DFT results

rhombohedral Cs₂PbSe₂O₈ [R3̄m]
functional: GW (G0W0@r2SCAN)
calculated band gap: 6.1 eV